Calculated properties

compound, space group, case, method, remark, result
Sr2SiCN4, C2/m, -2.4% biaxial strain in the (001) plane, GGA-PBEsol, without LO-TO splitting, highest zone-center phonon frequency 2019 cm⁻¹
Hf11Ru, "Immm, no. 71", (010)-plane biaxial strain: -2.4%, r²SCAN, -, "density of states within about 0.4 eV of the Fermi level 0.976 states/eV per atom; mean in-plane stress, positive in tension -2.548 GPa"
CaCoNiSi2, "I-4m2, no. 119", -, r²SCAN, -, volume 14.9 Å³ per atom
ZrW2TaSi4, "C2/m, no. 12", -, MVS, -, density of states within about 0.2 eV of the Fermi level 0.523 states/eV per atom
ZrIr3Ga2, "P4/mmm, no. 123", under an applied pressure of 5 GPa, r²SCAN, -, volume 14.7 Å³ per atom
half-Heusler URhSb, -, -, LDA, -, net magnetic moment 0.67 μB per atom
HfTi2PdNi3As4, "Pm, no. 6", -, HSE, -, density of states within about 0.4 eV of the Fermi level 0.180 states/eV per atom
Fe3Co4, "R3, no. 146", -, r²SCAN, -, volume 11.3 Å³ per atom
LiMgIr4Sn4, "Pmm2, no. 25", (001)-plane biaxial strain: -0.75%, r²SCAN, -, lattice constant a 4.302 Å; lattice constant b 4.387 Å; lattice constant c 9.744 Å; density 11.51 g/cm³; mean distance to the nearest neighbour 2.668 Å; shortest distance from Mg to its first shell of neighbours 2.743 Å
TaNi7, "I4/mmm, no. 139", -, GGA-PBEsol, -, volume 11.1 Å³ per atom
Ru2CoSn, "F-43m, no. 216", -, r²SCAN, doubtful, volume 15.0 Å³ per atom
C2N4O4Te3, "C2/c, no. 15", -, HSE06+D3(BJ), -, calculated smallest direct gap 1.161 eV